According to TASK on r2SCAN geometries, InGaZnO4 (R3m) with Ta on 6.25% of the Zn sites (7.7×10²⁰ cm⁻³) (crystal with Ga and Zn in separate layers, periodic array of neutral dopants, at the undoped r2SCAN lattice, site symmetry m, no spin-orbit coupling) (remark: not checked against measurements) has an EF relative to the CB edge (undoped host, rigid bands, equal number of added electrons) of 1.644 eV and a rigid-band DOS at EF of the host at the same n-type carrier concentration of 2.7e+21 per eV per cm³.

At the r2SCAN+rVV10 on rescaled r2SCAN geometries level, S_i in tetragonal niobium trialuminide (I4/mmm) (most stable site, S next to 3 Al and 2 Nb, S taken from S2 gas) (remark: not checked against measurements) shows a solution energy without ZPE correction of 3.11 eV and a ZPE-corrected solution energy (ZPE from r2SCAN) of 3.16 eV.